DFT results

| Formula | System | Theory | Remark | pre-exponential factor at 300 °C [s⁻¹] |
|---|---|---|---|---|
| inward hopping of Cl at the Si termination of tetragonal MoSi₂(112) | 1.2 Cl atoms per nm², from the lowest-energy adsorption site to the lowest-energy subsurface site at depth ≤ 2.15 Å | rev-vdW-DF2 | not checked against measurements; a lower route may have been missed; rough, as the saddle is mainly a motion of other atoms; the saddle leads to a state with a displaced host atom | 5.1e+11 |